Ag2CdSiTe2Se2 in C2; r2SCAN+rVV10; total magnetic moment per atom 0.00 Bohr magnetons per atom
NH4CsAg2Cd2I8 in P222; r2SCAN+rVV10; total magnetic moment per atom 0.00 Bohr magnetons per atom
NbSe3Br in C2/m; r2SCAN+rVV10; total magnetic moment per atom 0.00 Bohr magnetons per atom
MgSe2 in Pnnm; r2SCAN meta-GGA; total magnetic moment per atom 0.00 Bohr magnetons per atom
Sc35GeN31 in P4mm; r2SCAN meta-GGA (remark: the magnetic order is undecided); total magnetic moment per atom 0.02 Bohr magnetons per atom
Pd2PtGe in Pnma; r2SCAN meta-GGA; total magnetic moment per atom 0.00 Bohr magnetons per atom
Ga3O3(PO4) in R3m; r2SCAN meta-GGA; total magnetic moment per atom 0.00 Bohr magnetons per atom
BiAs in R-3c; r2SCAN+rVV10; total magnetic moment per atom 0.00 Bohr magnetons per atom
Cs4MgAl6F24 in R-3m; r2SCAN+rVV10; total magnetic moment per atom 0.00 Bohr magnetons per atom
CuIn2Al2F15 in P-1; r2SCAN+rVV10; total magnetic moment per atom 0.00 Bohr magnetons per atom
Nb3Cl7 in Cmce; r2SCAN+rVV10; total magnetic moment per atom 0.00 Bohr magnetons per atom
In2AlSb3 in I-4m2; r2SCAN+rVV10; total magnetic moment per atom 0.00 Bohr magnetons per atom
CsSc3O5 in P-6m2; r2SCAN+rVV10; total magnetic moment per atom 0.00 Bohr magnetons per atom
Ca2Nb2O7 in P21; r2SCAN meta-GGA; total magnetic moment per atom 0.00 Bohr magnetons per atom
RbBa6SrBi3Te3 in R3; r2SCAN+rVV10; total magnetic moment per atom 0.00 Bohr magnetons per atom
HfTi3Si4O16 in P-4m2; r2SCAN meta-GGA; total magnetic moment per atom 0.00 Bohr magnetons per atom